Computed values

With DFT-HSE06, we obtain for Au4PbP10 (R3m, #160) a calculated band gap of 0.66 eV.
With DFT-r2SCAN, we obtain for ScPd4Au4 (I4/mmm, #139) a unscreened plasma energy of free electrons of 5.14 eV, a least unscreened plasma energy over polarisations of 4.66 eV, a plasmonic quality −ε1/ε2 at 633 nm of 0.26, a sunlight absorbed by an opaque piece of 40 %, a daylight through a 10 nm film of 27 % and a width of hyperbolic range of 0.00 eV.
Calculations on Sr2Rh2Si (C2/c) with DFT-r2SCAN yield an elastic constant (C11) of 72.0 GPa, an elastic constant (C12) of 41.6 GPa, an elastic constant (C13) of 46.6 GPa, an elastic constant (C22) of 90.8 GPa, an elastic constant (C23) of 46.3 GPa and an elastic constant (C33) of 122 GPa.
Calculations on Ti3Pt2Ga4 (C2/m, #12) with DFT-r2SCAN yield an elastic constant (C46) of -7.0 GPa.
Calculations on Zr2RuAl3 (R-3m, #166) with DFT-r2SCAN yield a permittivity at 633 nm (ε1) of -4.6 and a permittivity at 633 nm (ε2) of 20.
Calculations on C10H11BrClNO3 (P2_1, #4) with r2SCAN+rVV10 yield a bulk over shear modulus of 2.53, a longitudinal sound speed of 3.54 km/s, a transverse sound speed of 1.80 km/s, a mean sound speed of 2.02 km/s, a Debye temperature of 280 K and a minimum lattice thermal conductivity of 0.86 W/(m K).
Calculations on CsRbZrCl6 (P-31c, #163) with r2SCAN + SOC yield a valence spin splitting of 0.00 meV, a valence spin splitting coefficient α of 0.00 eV Å, a conduction spin splitting of 0.00 meV and a conduction spin splitting coefficient α of 0.00 eV Å.
With r2SCAN+rVV10, we obtain for TlCuThSe3 (Cmcm, #63) a field gradient Vzz (Th) of 7.22 ×10²¹ V/m², a field gradient's asymmetry (Th) of 0.92, a quadrupole coupling size (Th) of 543 MHz and a highest NQR line (Th) of 145 MHz.